{"formula": "reaction Ru(EtCp)* + O* → Ru* + cyclo[C(CH2CH3)(O)CHCHCHCH]* on Ru(10-15)", "xc": "rev-vdW-DF2", "remark": "this method puts whole depositions too far uphill", "reaction energy E_rxn, non-interacting separate adsorbates [eV]": 1.81}